Formula & System & Method & Remark & Lattice constant a [Å] & c-axis lattice constant [Å] \\
\hline
planar-constrained hexagonal h-Al$_{0.67}$Sc$_{0.33}$N with 8.33% of the cations replaced by Ca and 8.33% by Si & stress-free, one quasi-random Al24Sc16Si4Ca4N48 cell & LDA & not checked against measurements & 3.476 & 4.245 \\